DFT results

r²SCAN run on Cu (Fm-3m), free-standing 1.14 nm thick (110) film, 9 atomic layers, with 5.5 O atoms/nm² adsorbed in an ordered layer on the top face (remark: not checked against measurements) finished: E_ads per O atom (vs. ½ O₂, negative = exothermic, ZPE excluded) = -1.71 eV
r²SCAN run on hexagonal Os (#194), self-supporting film (orientation (0001), thickness 0.65 nm), slab of 3 atomic layers, ordered O adlayer (7.7 atoms/nm²) on the top surface (remark: not checked against measurements) finished: E_ads per O atom (vs. ½ O₂, negative = exothermic, ZPE excluded) = -2.46 eV
RPBE on rescaled r2SCAN geometries run on CuAl2 (I4/mcm), free-standing 3.11 nm thick (110) film, 29 atomic layers, both faces Al-terminated and cut 1.35 Å above the next Al layer, with 4.9 O atoms/nm² adsorbed in an ordered layer on the top face (remark: not checked against measurements) finished: E_ads per O atom (vs. ½ O₂, negative = exothermic, ZPE excluded) = -3.80 eV